Calculated properties

## vapor-phase ligand metathesis of InCl3 with SiH2Cl2 giving InHCl2 and SiHCl3
ωB97X-D3(BJ) results
entropy of the singlet transition state relative to the separated reactants at 298 K and 1 bar: -164.2 J/(mol K)
ZPE contribution to ΔH‡ relative to the separated reactants on the singlet surface: 3.0 kJ/mol

## gas-phase reaction Hf(CH3)2Cp2 + Si(NH2)4 → Hf(NHSi(NH2)3)(CH3)2Cp + CpH, second reactant: a molecular model of an amino group; surface modeled: silicon nitride
ωB97X-D3(BJ) results
remark: another of the model's groups binds in the highest saddle, which may lie too low
entropy of the singlet transition state relative to the separated reactants at 298 K and 1 bar: -190.3 J/(mol K)
ZPE contribution to ΔH‡ relative to the separated reactants on the singlet surface: -8.2 kJ/mol

## bimolecular gas-phase addition step SiH4 + RuO4 → RuO2(SiH3O)(OH)
ωB97X-D3(BJ) results
entropy of the singlet transition state relative to the separated reactants at 298 K and 1 bar: -123.8 J/(mol K)
ZPE contribution to ΔH‡ relative to the separated reactants on the singlet surface: 1.4 kJ/mol

## reaction of SiH2I2 with Si2H6 to form SiH3SiH2I and SiH3I in the gas phase
ωB97X-D3(BJ) results
entropy of the singlet transition state relative to the separated reactants at 298 K and 1 bar: -165.2 J/(mol K)
ZPE contribution to ΔH‡ relative to the separated reactants on the singlet surface: 7.2 kJ/mol

## gas-phase abstraction Ru(EtCp)(dmpd) + OH → Ru(cyclo[C(CH2CH2)CHCHCHCH])(dmpd) + H2O, dmpd: 2,4-dimethylpentadienyl
ωB97X-D3(BJ) results
activation entropy at 298 K and 1 bar relative to the separated reactants on the doublet surface: -152.1 J/(mol K)
ZPE(TS) − ΣZPE(isolated reactants) for the doublet path: -5.4 kJ/mol

## the gas-phase ligand exchange PtF6 + AlCl3 → PtClF5 + AlCl2F
ωB97X-D3(BJ) results
entropy change from separated reactants to the triplet-path TS at 298 K and 1 bar: -155.1 J/(mol K)
zero-point vibrational energy (ZPVE) contribution to the enthalpy of activation from the isolated reactants on the triplet surface: 1.2 kJ/mol

## MoI4 + N2O → MoOI4 + N2 (O transfer, gas phase)
ωB97X-D3(BJ) results
remark: spin-contaminated
entropy of the singlet transition state relative to the separated reactants at 298 K and 1 bar: -136.3 J/(mol K)
ZPE contribution to ΔH‡ relative to the separated reactants on the singlet surface: -7.0 kJ/mol

## gas-phase silylation Ti(N(CH3)2)3Cp + Si2H6 → Ti(N(CH3)2)2(SiH3)Cp + SiH3N(CH3)2
ωB97X-D3(BJ) results
entropy of the singlet transition state relative to the separated reactants at 298 K and 1 bar: -243.8 J/(mol K)
ZPE contribution to ΔH‡ relative to the separated reactants on the singlet surface: 22.5 kJ/mol

## gas-phase reaction Ir(acac)(COD) + SiH4 → IrH(SiH3)(acac)(COD), acac: acetylacetonate, cod: 1,5-cyclooctadiene
ωB97X-D3(BJ) results
entropy of the singlet transition state relative to the separated reactants at 298 K and 1 bar: -153.0 J/(mol K)
ZPE contribution to ΔH‡ relative to the separated reactants on the singlet surface: 7.4 kJ/mol

## gas-phase conversion of Al(C2H5)3 to Al(C2H5)2Cl via protonolysis by HCl with release of C2H6
ωB97X-D3(BJ) results
entropy of the singlet transition state relative to the separated reactants at 298 K and 1 bar: -144.0 J/(mol K)
ZPE contribution to ΔH‡ relative to the separated reactants on the singlet surface: 4.0 kJ/mol

## formation of CoH(CH2CHCH2)(NH2)(CO)2 from Co(CH2CHCH2)(CO)2 and NH3 by gas-phase oxidative addition
ωB97X-D3(BJ) results
entropy of the singlet transition state relative to the separated reactants at 298 K and 1 bar: -150.1 J/(mol K)
ZPE contribution to ΔH‡ relative to the separated reactants on the singlet surface: -1.7 kJ/mol

## the gas-phase abstraction AlCl3 + CH3 → AlCl2 + CH3Cl
ωB97X-D3(BJ) results
activation entropy at 298 K and 1 bar relative to the separated reactants on the doublet surface: -118.9 J/(mol K)
ZPE(TS) − ΣZPE(isolated reactants) for the doublet path: 13.1 kJ/mol

## gas-phase reaction Al(CH3)3 + SiF(OH)(OSiH3)2 → Al(OSiF(OSiH3)2)(CH3)2 + CH4, second reactant: a molecular model of a silanol beside a fluoride; surface modeled: silica
ωB97X-D3(BJ) results
entropy of the singlet transition state relative to the separated reactants at 298 K and 1 bar: -206.8 J/(mol K)
ZPE contribution to ΔH‡ relative to the separated reactants on the singlet surface: 0.1 kJ/mol

## formation of Rh(C2H5)ClI(CO) from RhCl(CO) and CH3CH2I by gas-phase oxidative addition
ωB97X-D3(BJ) results
entropy change from separated reactants to the triplet-path TS at 298 K and 1 bar: -145.0 J/(mol K)
zero-point vibrational energy (ZPVE) contribution to the enthalpy of activation from the isolated reactants on the triplet surface: -5.8 kJ/mol

## the gas-phase protolysis RhCl(CO)2 + HCOOH → Rh(HCOO)(CO)2 + HCl
ωB97X-D3(BJ) results
entropy of the singlet transition state relative to the separated reactants at 298 K and 1 bar: -181.7 J/(mol K)
ZPE contribution to ΔH‡ relative to the separated reactants on the singlet surface: -7.9 kJ/mol

## vapor-phase ligand metathesis of VOCl3 with Zn(C2H5)2 giving VO(C2H5)Cl2 and Zn(C2H5)Cl
ωB97X-D3(BJ) results
entropy of the singlet transition state relative to the separated reactants at 298 K and 1 bar: -182.2 J/(mol K)
ZPE contribution to ΔH‡ relative to the separated reactants on the singlet surface: 2.6 kJ/mol